- tetragonal KPtN (P42/mmc, tetragonal), neutral V_N defect, at the N-rich extreme: DFT-r2SCAN ΔE_f 2.9 eV
- Ba2SrSc2O6 (I4/mmm), neutral O vacancy, O-rich: DFT-r2SCAN ΔE_f 6.5 eV
- orthorhombic Y2CrSbO7 (Imma, orthorhombic), neutral V_O defect, at the O-rich extreme: DFT-r2SCAN ΔE_f 3.9 eV
- orthorhombic CaPdIn2 (Cmcm, orthorhombic), neutral V_Ca defect, at the Ca-rich extreme: DFT-r2SCAN ΔE_f 2.4 eV
- spinel Co3O4, neutral V_O defect, at the O-rich extreme: r²SCAN+U ΔE_f 4.6 eV
- tetragonal Pr2CuAg (P4/mmm, tetragonal), neutral V_Cu defect, at the Cu-rich extreme: DFT-r2SCAN ΔE_f 0.8 eV
- tetragonal Ba8Bi5Te (I-4, tetragonal), neutral V_Te defect, at the Te-rich extreme: r²SCAN+rVV10 ΔE_f 3.1 eV
- orthorhombic BiSbS3 (Pnma, orthorhombic), neutral V_S defect, at the S-rich extreme: r²SCAN+rVV10 ΔE_f 1.9 eV